First-principles data

NbSi2 in P3112, V substituting for Nb, 1 in 9; PBE (remark: doubtful: it includes the strain energy of another functional's geometry); substitution energy: 0.47 eV
T′-La2CuO4 in I4/mmm, (100) surface, 6.0 Å film; PBEsol; electron work function: 4.17 eV